formula; symmetry; case; method; remark; magnetic moment [Bohr magnetons per atom]
Pd2AuCu2; -; (001) film, about 9 Å thick ({110} on the underlying tetragonal axes), with Ni for the outermost Pd; DFT-HSE06; -; 0.21
FrRbMnF6; F-43m; (110) surface, 9.4 Å film; r2SCAN+rVV10; -; 0.33
Nb4CrN5(001) surface; I4/m, no. 87; slab thickness = 8.6 Å; HSE12s; -; 0.33
Co3Si2Ge; P-3m1; -; mBEEF; -; 0.46
Mn3B4; Immm; -; DFT (LDA); -; 0.87
MnFe7(100) surface; I4/mmm, no. 139; slab thickness = 9.9 Å; HISS; -; 2.99
Pt2NiCu5(11-20) surface; R3m, no. 160; slab thickness = 5.3 Å; optB88-vdW; -; 0.10
MnIr2Ni6(001) surface; P-1, no. 2; slab thickness = 10.8 Å; DFT (LDA); not the ground state; 0.51
Fe2Ge; P-62m, no. 189; -; DFT-r2SCAN; -; 1.48
KRuPb2O6; P21/c; -; DFT-r2SCAN; doubtful; 0.16
HfNbMn2(110) surface; P4/mmm, no. 123; slab thickness = 6.5 Å; DFT (LDA); -; 0.52
Fe5Co3Ni2; C2/m, no. 12; -; DFT-PBEsol; -; 1.99
Fe2Co2Ni; I4mm; (110) surface, 6.9 Å film; r2SCAN+rVV10; -; 2.07
Zr5FeZn4; P4/mmm; -; WC; -; 0.06
Fe2Te; P-3m1, no. 164; -; OFR2; -; 1.53
HoB12(001) surface; Fm-3m, no. 225; slab thickness = 3.7 Å; PBEsol+U; doubtful: the cell isn't fully relaxed; 0.27